{"formula": "B4Cr3Nb2", "sg": "No. 14", "xc": "r2SCAN", "plasma frequency [eV]": 3.18, "rms Fermi velocity [×10⁵ m/s]": 2.86, "resistivity times mean free path [×10⁻¹⁶ Ω m²]": 14.8, "lowest plasma frequency [eV]": 2.97, "highest plasma frequency [eV]": 3.43, "resistivity times mean free path along best axis [×10⁻¹⁶ Ω m²]": 12.9}
{"formula": "LaNi2Sb2", "sg": "No. 129", "xc": "r2SCAN", "plasma frequency [eV]": 3.62, "rms Fermi velocity [×10⁵ m/s]": 4.95, "resistivity times mean free path [×10⁻¹⁶ Ω m²]": 19.9, "lowest plasma frequency [eV]": 2.94, "highest plasma frequency [eV]": 3.91, "resistivity times mean free path along best axis [×10⁻¹⁶ Ω m²]": 16.7}
{"formula": "La3Ni4Si4", "sg": "No. 71", "xc": "r2SCAN", "plasma frequency [eV]": 3.25, "rms Fermi velocity [×10⁵ m/s]": 3.13, "resistivity times mean free path [×10⁻¹⁶ Ω m²]": 16.0, "lowest plasma frequency [eV]": 2.70, "highest plasma frequency [eV]": 3.61, "resistivity times mean free path along best axis [×10⁻¹⁶ Ω m²]": 12.7}
{"formula": "B2Ir3La", "sg": "No. 191", "xc": "r2SCAN", "plasma frequency [eV]": 3.94, "rms Fermi velocity [×10⁵ m/s]": 5.21, "resistivity times mean free path [×10⁻¹⁶ Ω m²]": 17.5, "lowest plasma frequency [eV]": 3.46, "highest plasma frequency [eV]": 4.75, "resistivity times mean free path along best axis [×10⁻¹⁶ Ω m²]": 11.6}
{"formula": "B4Ir2La2Rh3", "sg": "No. 69", "xc": "r2SCAN", "plasma frequency [eV]": 2.70, "rms Fermi velocity [×10⁵ m/s]": 3.43, "resistivity times mean free path [×10⁻¹⁶ Ω m²]": 24.7, "lowest plasma frequency [eV]": 1.91, "highest plasma frequency [eV]": 3.67, "resistivity times mean free path along best axis [×10⁻¹⁶ Ω m²]": 14.6}
{"formula": "TiTa3Ir4", "sg": "P4/mmm", "xc": "r2SCAN", "plasma frequency [eV]": 6.00, "rms Fermi velocity [×10⁵ m/s]": 5.71, "resistivity times mean free path [×10⁻¹⁶ Ω m²]": 8.50, "lowest plasma frequency [eV]": 4.73, "highest plasma frequency [eV]": 6.54, "resistivity times mean free path along best axis [×10⁻¹⁶ Ω m²]": 7.05}
{"formula": "RhSi3Y", "sg": "No. 65", "xc": "r2SCAN", "plasma frequency [eV]": 3.91, "rms Fermi velocity [×10⁵ m/s]": 4.91, "resistivity times mean free path [×10⁻¹⁶ Ω m²]": 17.6, "lowest plasma frequency [eV]": 2.71, "highest plasma frequency [eV]": 4.53, "resistivity times mean free path along best axis [×10⁻¹⁶ Ω m²]": 13.7}
{"formula": "MnS4Ti2", "sg": "No. 160", "xc": "r2SCAN", "plasma frequency [eV]": 1.19, "rms Fermi velocity [×10⁵ m/s]": 2.00, "resistivity times mean free path [×10⁻¹⁶ Ω m²]": 70.9, "lowest plasma frequency [eV]": 0.18, "highest plasma frequency [eV]": 1.45, "resistivity times mean free path along best axis [×10⁻¹⁶ Ω m²]": 47.8}
{"formula": "AgCuLaY", "sg": "No. 99", "xc": "r2SCAN", "plasma frequency [eV]": 4.56, "rms Fermi velocity [×10⁵ m/s]": 5.17, "resistivity times mean free path [×10⁻¹⁶ Ω m²]": 12.8, "lowest plasma frequency [eV]": 3.80, "highest plasma frequency [eV]": 4.89, "resistivity times mean free path along best axis [×10⁻¹⁶ Ω m²]": 11.2}
{"formula": "Ca2Pd2Sr", "sg": "No. 15", "xc": "r2SCAN", "plasma frequency [eV]": 2.78, "rms Fermi velocity [×10⁵ m/s]": 4.21, "resistivity times mean free path [×10⁻¹⁶ Ω m²]": 28.4, "lowest plasma frequency [eV]": 2.33, "highest plasma frequency [eV]": 3.07, "resistivity times mean free path along best axis [×10⁻¹⁶ Ω m²]": 23.6}
{"formula": "CeMnSi", "sg": "No. 129", "xc": "r2SCAN", "plasma frequency [eV]": 1.45, "rms Fermi velocity [×10⁵ m/s]": 2.34, "resistivity times mean free path [×10⁻¹⁶ Ω m²]": 57.9, "lowest plasma frequency [eV]": 1.09, "highest plasma frequency [eV]": 1.60, "resistivity times mean free path along best axis [×10⁻¹⁶ Ω m²]": 48.4}
{"formula": "AuGa10La2", "sg": "No. 139", "xc": "r2SCAN", "plasma frequency [eV]": 4.37, "rms Fermi velocity [×10⁵ m/s]": 7.30, "resistivity times mean free path [×10⁻¹⁶ Ω m²]": 20.7, "lowest plasma frequency [eV]": 1.93, "highest plasma frequency [eV]": 5.18, "resistivity times mean free path along best axis [×10⁻¹⁶ Ω m²]": 15.0}
{"formula": "Fe5IrPt2", "sg": "I4/mmm", "xc": "r2SCAN", "plasma frequency [eV]": 5.50, "rms Fermi velocity [×10⁵ m/s]": 4.57, "resistivity times mean free path [×10⁻¹⁶ Ω m²]": 10.6, "lowest plasma frequency [eV]": 5.23, "highest plasma frequency [eV]": 6.01, "resistivity times mean free path along best axis [×10⁻¹⁶ Ω m²]": 9.96}
{"formula": "HfNiRhZr", "sg": "No. 216", "xc": "r2SCAN", "plasma frequency [eV]": 5.61, "rms Fermi velocity [×10⁵ m/s]": 4.86, "resistivity times mean free path [×10⁻¹⁶ Ω m²]": 7.75}
{"formula": "CaPd2Sn2", "sg": "No. 12", "xc": "r2SCAN", "plasma frequency [eV]": 4.77, "rms Fermi velocity [×10⁵ m/s]": 7.94, "resistivity times mean free path [×10⁻¹⁶ Ω m²]": 17.9, "lowest plasma frequency [eV]": 4.22, "highest plasma frequency [eV]": 5.27, "resistivity times mean free path along best axis [×10⁻¹⁶ Ω m²]": 15.9}
{"formula": "Al2Cu3Zr", "sg": "No. 191", "xc": "r2SCAN", "plasma frequency [eV]": 4.20, "rms Fermi velocity [×10⁵ m/s]": 4.76, "resistivity times mean free path [×10⁻¹⁶ Ω m²]": 14.5, "lowest plasma frequency [eV]": 4.18, "highest plasma frequency [eV]": 4.24, "resistivity times mean free path along best axis [×10⁻¹⁶ Ω m²]": 14.2}